With r²SCAN, we obtain for Ba2Ga3Ge5 (P-4m2) a real dielectric function ε$_{1}$(633 nm) of 1.9 and an imaginary relative permittivity (2nk) at 633 nm of 23.